optB88-vdW//rev-vdW-DF2 predicts that the reaction Ru(PhEt)(chd)* → Ru(chd)* + PhEt* on Ru(0001) precovered with 7.5 O per nm² (1.59 nm² cell, PhEt: ethylbenzene, chd: 1,3-cyclohexadiene) (remark: the same calculation in rev-vdW-DF2 missed its lab check on clean surfaces' barriers; any barrier to entering the layer is left out) has a transition-state energy relative to the gas-phase reactant of -0.28 eV.